Simulation summary

When the YIn3Te4 (1 1 1) surface [Pm-3m] is calculated with r2SCAN+rVV10, the surface energy is 0.4 J/m2.
When the NiAs-type platinum monobismuthide (20-21) surface is calculated with PBE, the surface energy is 0.7 J/m2.
We ran r2SCAN on the CoAl3O6 (0 1 0) surface [Pc] (no spin) and found that its surface energy is 2.2 J/m2.
When the (010) surface of Y2HgSe4 [P2/c] is calculated with r2SCAN+rVV10, the surface energy is 0.2 J/m2.
When the (010) surface of AlOI [Pca21] is calculated with r2SCAN+D4, the surface energy is 0.1 J/m2.
When the NaCuTe (10-11) surface [P63/mmc] is calculated with r2SCAN+rVV10, the surface energy is 0.5 J/m2.
We ran r2SCAN on the (10-12) surface of LaPdAs [P63/mmc] and found that its surface energy is 1.0 J/m2.
We ran r2SCAN on the ScHfV2Si2 (0 0 1) surface [I4mm] and found that its surface energy is 1.5 J/m2.